* trigonal MgI2(0001) on a rhombohedral RbHoSe2(0001) substrate: r²SCAN+rVV10 with HSE06 band edges (remark: 4f levels left out) band offset VBM(MgI2) − VBM(RbHoSe2) -4.04 eV, band offset CBM(MgI2) − CBM(RbHoSe2) -2.46 eV